{"formula": "Ru", "sg": "P63/mmc", "case": "Ti-B pair (Ti on Ru's site and interstitial B), 96-site supercell", "xc": "r2SCAN", "remark": "not checked against measurements", "binding energy of the lowest-energy configuration found (positive = attractive) [eV]": 0.162}
{"formula": "Mo", "sg": "Im-3m", "case": "Si_Mo + H_i defect complex, supercell of 108 sites, pair distance 1.83 Å, 2 shared host neighbours, H with 3 neighbouring Mo", "xc": "RPBE on rescaled r²SCAN geometries", "remark": "not checked against measurements", "binding energy (positive for attraction) [eV]": -0.161}
{"formula": "Cu", "sg": "Fm-3m", "case": "substitutional Ni-F pair (both on Cu sites), 108-site supercell, pair separation 4.33 Å, ideal site separation 4.37 Å, 1 common host neighbor", "xc": "r2SCAN", "remark": "this method missed its lab check on indium's pairs in Cu and Ag", "binding energy (positive for attraction) [eV]": -0.001}